* monoclinic CoPt5 in C2/m, monoclinic: r²SCAN resistivity times mean free path along worst axis 10.5 ×10⁻¹⁶ Ω m², spin polarisation of current 9 %
* monoclinic Mo2Zn2Al7 in C2/m, monoclinic: r²SCAN resistivity times mean free path along worst axis 35.9 ×10⁻¹⁶ Ω m²
* hexagonal Zr3PdPtAuZn3 in P-6, hexagonal: r²SCAN resistivity times mean free path along worst axis 31.2 ×10⁻¹⁶ Ω m²
* orthorhombic Sc6Ir5Ga in Immm, orthorhombic: r²SCAN resistivity times mean free path along worst axis 39.8 ×10⁻¹⁶ Ω m²
* orthorhombic Na2Au2Zn in Immm, orthorhombic: r²SCAN resistivity times mean free path along worst axis 22.7 ×10⁻¹⁶ Ω m²
* SnIrSe4 in C2/m: r2SCAN+rVV10 resistivity times mean free path along worst axis 56.3 ×10⁻¹⁶ Ω m²
* tetragonal Mg4NiZn3 in P4/mmm, tetragonal: r²SCAN resistivity times mean free path along worst axis 13.1 ×10⁻¹⁶ Ω m²
* orthorhombic FeCoP2 in Pmc2_1, orthorhombic: r²SCAN resistivity times mean free path along worst axis 44.7 ×10⁻¹⁶ Ω m², spin polarisation of current 30 %
* tetragonal CaNb2Al4 in I4/mmm, tetragonal: r²SCAN resistivity times mean free path along worst axis 13.7 ×10⁻¹⁶ Ω m²
* monoclinic SrAgZn11 in C2/m, monoclinic: r²SCAN resistivity times mean free path along worst axis 14.9 ×10⁻¹⁶ Ω m²
* YbAu in Pnma: r²SCAN resistivity times mean free path along worst axis 25.2 ×10⁻¹⁶ Ω m²
* hexagonal CrNb3Se6 in P6_322, hexagonal: r²SCAN resistivity times mean free path along worst axis 113 ×10⁻¹⁶ Ω m², spin polarisation of current 47 %
* orthorhombic La2Cu3Au in Fmmm, orthorhombic: r²SCAN resistivity times mean free path along worst axis 18.3 ×10⁻¹⁶ Ω m²
* orthorhombic Zr2Ni4Al3 in Cmce, orthorhombic: r²SCAN resistivity times mean free path along worst axis 21.1 ×10⁻¹⁶ Ω m²
* tetragonal Mg5Ga3 in I4/mcm, tetragonal: r²SCAN resistivity times mean free path along worst axis 15.3 ×10⁻¹⁶ Ω m²
* V3Mn2Al in P4mm: r²SCAN resistivity times mean free path along worst axis 55.4 ×10⁻¹⁶ Ω m², spin polarisation of current -20 %
* orthorhombic Ca3PtAu2 in Cmmm, orthorhombic: r²SCAN resistivity times mean free path along worst axis 12.3 ×10⁻¹⁶ Ω m²
* monoclinic yttrium monocarbide in C2/m, monoclinic: r2SCAN+rVV10 resistivity times mean free path along worst axis 24.0 ×10⁻¹⁶ Ω m², spin polarisation of current -13 %
* Ta2CuGa3 in P63/mmc: r²SCAN resistivity times mean free path along worst axis 44.0 ×10⁻¹⁶ Ω m²
* trigonal Mn2NiSb6 in P-31m, trigonal: r²SCAN resistivity times mean free path along worst axis 34.0 ×10⁻¹⁶ Ω m²
* monoclinic La2Pd6Ge in C2/m, monoclinic: r²SCAN resistivity times mean free path along worst axis 23.3 ×10⁻¹⁶ Ω m²
* hexagonal BaLa5Sn3 in P6_3/mcm, hexagonal: r²SCAN resistivity times mean free path along worst axis 57.7 ×10⁻¹⁶ Ω m², spin polarisation of current 2 %
* orthorhombic Ca2Ag3Ge in Fmmm, orthorhombic: r²SCAN resistivity times mean free path along worst axis 30.3 ×10⁻¹⁶ Ω m²
* orthorhombic Y2NiPt in Amm2, orthorhombic: r²SCAN resistivity times mean free path along worst axis 21.0 ×10⁻¹⁶ Ω m²
* Nb4Mo2Ge3C3 in C2/c: r²SCAN resistivity times mean free path along worst axis 16.4 ×10⁻¹⁶ Ω m²
* FeNi4Pt in Cmmm: r²SCAN resistivity times mean free path along worst axis 9.74 ×10⁻¹⁶ Ω m², spin polarisation of current 60 %
* tetragonal Ca3Zn2Ga in P4/mmm, tetragonal: r²SCAN resistivity times mean free path along worst axis 17.1 ×10⁻¹⁶ Ω m²
* Mg2ZrPt3 in P4/mmm: r²SCAN resistivity times mean free path along worst axis 17.7 ×10⁻¹⁶ Ω m²
* La5GaBi2 in Pbam: r2SCAN+rVV10 resistivity times mean free path along worst axis 52.3 ×10⁻¹⁶ Ω m², spin polarisation of current 10 %
* monoclinic Zr4N5 in C2/m, monoclinic: r²SCAN resistivity times mean free path along worst axis 51.7 ×10⁻¹⁶ Ω m²
* Ta2Fe3Pt in P63/mmc: r²SCAN resistivity times mean free path along worst axis 23.1 ×10⁻¹⁶ Ω m²
* orthorhombic Ni14IrGe in Amm2, orthorhombic: r²SCAN resistivity times mean free path along worst axis 13.1 ×10⁻¹⁶ Ω m², spin polarisation of current 38 %